Calculated properties

BH₂ coadsorbed with acac on Mo(110) (acac preadsorbed at 2.3 nm⁻²), 1.75 nm² cell, acac: acetylacetonate by r2SCAN+rVV10//rev-vdW-DF2 (remark: the same calculation in rev-vdW-DF2 missed its lab check on clean surfaces; the layer rearranges into a higher form than its reference, and a lower one may exist; the layer has a lower arrangement that the search missed; the clean surface's cell may differ in width) → weakening of adsorption relative to the clean surface (positive if weaker) 0.11 eV